DFT results

BaSrTeSe (R3m), (10-11) surface, ending in half a plane of Te over Sr, from the bulk band edges | DFT-HSE06 | electron affinity: 3.20 eV
C20H24CuN18O8 (P-1), neutral C vacancy, site 2i at 0.42 0.74 0.35, C-rich | r2SCAN+rVV10 | formation energy: 0.13 eV
GeAsS (Pnna), S vacancy | r2SCAN+rVV10 with HSE06 band edges (remark: further charges may be stable) | zero phonon line (hole capture at charge -1): 1.81 eV | relaxation energy (hole capture at charge -1): 0.22 eV | mean phonon energy (hole capture at charge -1): 21 meV | lower bound on the Huang Rhys factor (hole capture at charge -1): 10.4 | classical barrier to nonradiative capture (hole capture at charge -1): 2.81 eV | emission peak if radiative (hole capture at charge -1): 1.59 eV
pyrite-type RuS2 (100), terminated by S over Ru | DFT-r2SCAN | calculated gap at face: 0.64 eV